crystal  theory  boundary energy γ [J/m²]
Σ5(210) GB in Mo  r²SCAN (VASP, on a learned potential's structure, cutoff ev: 450, grain ang: 15, mesh ang: 45, relaxed ang: 10, semicore: True)  2.219
Σ13(320) copper grain boundary  r²SCAN (VASP, on a learned potential's structure, coarse mesh)  0.827
a (21-30) grain boundary in Ru  r²SCAN (VASP, on a learned potential's structure, cutoff ev: 450, mesh ang: 34, semicore: True)  1.94